| crystal | symmetry | system | method | remark | result |
|---|---|---|---|---|---|
| Ru2CoAl3 | Cmmm | (100) surface, 8.3 Å film | rev-vdW-DF2 | - | average DOS within approximately ±0.2 eV of the Fermi level 0.912 states/eV per atom |
| vanadium diselenide (VSe2) | P-3m1, trigonal | 2D sheet, layer count 2 | vdW-DF-cx | - | average DOS within approximately ±0.2 eV of the Fermi level 0.663 states/eV per atom; electron spin polarization in an energy window around E_F -6.58 %; maximum local spin moment 0.457 μ_B |
| ZrTa2C3 | P-3m1, trigonal | (10-10) slab, t_film = 11.0 Å | DFT (PBEsol) | - | average DOS within approximately ±0.2 eV of the Fermi level 0.285 states/eV per atom |
| hcp silver | - | (11-20) slab, t_film = 7.2 Å | DFT (PBE) | - | average DOS within approximately ±0.2 eV of the Fermi level 0.280 states/eV per atom |
| face-centered cubic actinium | - | (110) slab, t_film = 11.7 Å | r2SCAN+D3(BJ)-ATM | doubtful | average DOS within approximately ±0.2 eV of the Fermi level 1.485 states/eV per atom |
| aluminum (Al) | - | (110) slab, t_film = 8.5 Å | DFT (r2SCAN) | - | average DOS within approximately ±0.2 eV of the Fermi level 0.524 states/eV per atom |
| WGeSi | Cmcm | (010) surface, 4.0 Å film | DFT (r2SCAN) | - | average DOS within approximately ±0.2 eV of the Fermi level 0.385 states/eV per atom |
| Ni2Si | Pnma | (100) surface, 7.5 Å film | DFT (PBE) | - | average DOS within approximately ±0.2 eV of the Fermi level 0.646 states/eV per atom |
| B11 TiCu | - | (001) slab, t_film = 11.8 Å | DFT (r2SCAN) | - | average DOS within approximately ±0.2 eV of the Fermi level 1.030 states/eV per atom |
| Ba2SrSi6 | P-3m1 | (11-20) surface, 8.0 Å film | DFT-LDA | doubtful | average DOS within approximately ±0.2 eV of the Fermi level 0.331 states/eV per atom |
| TiHf2NbC4 | C2/m, monoclinic | (010) slab, t_film = 6.4 Å | DFT (PBEsol) | - | average DOS within approximately ±0.2 eV of the Fermi level 0.398 states/eV per atom |
| TaSnSe4 | P2/m, monoclinic | 2D sheet, layer count 2 | DFT-LDA | - | average DOS within approximately ±0.2 eV of the Fermi level 0.412 states/eV per atom |